First-principles data

transition-state theory on RPBE with PBEsol's prefactor predicts that a single Ru adatom at a B step (with a triangular microfacet), with Al in every third site of its edge, of Ru(0001) (remark: the same calculation in r2SCAN+rVV10 missed its lab check on barriers; functionals disagree on its spin; the added element's arrangement is assumed; the prefactor is assumed, and may be tenfold off) has a per-path rate constant for interlayer exchange down the step at 25 °C of 1.9e+07 s⁻¹, a per-path rate constant for interlayer exchange down the step at 100 °C of 2.1e+08 s⁻¹, a per-path rate constant for interlayer exchange down the step at 250 °C of 3.4e+09 s⁻¹ and a per-path rate constant for interlayer exchange down the step at 400 °C of 1.6e+10 s⁻¹.
PBE0-D3(BJ)//ωB97X-D3(BJ) predicts that the gas-phase ion-pair formation e⁻ + SiCl(NMe2)3 → Si(NMe2)3⁺ + Cl⁻ + e⁻ (remark: not checked against measurements) has a thermodynamic threshold energy at 0 K of 6.45 eV.
r2SCAN predicts that copper diffusing by the vacancy mechanism in MoP [P-6m2, hexagonal] (replacing phosphorus, with a phosphorus-site vacancy as its partner) has a Bader charge on Cu in the most stable configuration of -0.35 e, a magnetic moment of Cu in the lowest-energy state of 0.0 μB, a defect relaxation volume in the ground state of -4.8 Å³, a minimum Cu-Mo distance in the ground state of 2.52 Å and a minimum Cu-P distance in the ground state of 3.11 Å.
r²SCAN+rVV10 gives Al0.67Sc0.33N in the flat-layer P6_3/mmc-type hexagonal structure (planarity imposed), 50% of cation sites occupied by Ga (zero external stress, random alloy modelled by one Ga24Sc16Al8N48 SQS) a volume per cation site of 23.01 Å³ and a lattice parameter ratio c/a of 1.300.
rev-vdW-DF2 predicts that 5-layer WS2 with AbA CaC AcA CaC AbA stacking (stacking listed bottom to top, anions in uppercase) (remark: not checked against measurements) has a van der Waals gap between the facing atomic planes of layers 1 and 2 from the bottom of 3.051 Å, a van der Waals gap between the facing atomic planes of layers 2 and 3 from the bottom of 3.055 Å, a van der Waals gap between the facing atomic planes of layers 3 and 4 from the bottom of 3.055 Å and a van der Waals gap between the facing atomic planes of layers 4 and 5 from the bottom of 3.051 Å.
r²SCAN ΔSCF on r²SCAN+rVV10 geometries predicts that an F atom (bonded to C; one of 5 alike) of intact adsorbed hexafluoroacetylacetone (enol) on hydroxylated (-111) surface of monoclinic HfO2 with 2.3 terminal and 2.3 bridging OH groups per nm² (coverage = 0.76/nm2) (remark: not checked against measurements; at best metastable, as a reacted form is lower; a bond of the surface opens) has a ΔBE(F 1s) relative to F in gas-phase hfacH with F–C bond length 1.34 Å of -0.98 eV, an initial-state part of the F 1s shift (relative to F bonded to C in gaseous Hhfac, 1.34 Å from its heavy neighbour) of 0.07 eV and a final-state (screening) part of the F 1s shift (relative to F bonded to C in gaseous Hhfac, 1.34 Å from its heavy neighbour) of -1.05 eV.
a collision-limit estimate on PBE0-D3(BJ) with Lindemann falloff predicts that the gas-phase reaction Al(CH3CH(CH3)O)(C2H5)2 → Al(CH3CH(CH3)O)(C2H5)(CH2) + CH3 (remark: not checked against measurements) has a log10 of the upper limit to the rate constant in s⁻¹ at 300 °C in 100 Pa of N2 of -11.8.
r²SCAN-D4//ωB97X-D3(BJ) gives gaseous OsS2 (name: osmium disulfide) (remark: not checked against measurements; not a one-electron transition, so may not be a spectrum's first strong band) an anion vertical electron detachment energy (VEDE) of 2.99 eV.